DFT results

Crystal & Symmetry & Case & Theory & Remark & Result \\
\hline
C$_{11}$H$_{15}$CuCl$_2$N$_2$O$_2$ & P1, No. 1 & under 1 GPa pressure & rVV10 & doubtful: the cell isn't fully relaxed; without LO-TO splitting & ω$_{max}$(Γ) 3367 cm^-1 \\
ordered Hf$_{0.5}$Zr$_{0.5}$Fe$_2$ & P$\bar{3}$m1, No. 164 & - & DFT-PBEsol & - & B$_0$ 169 GPa \\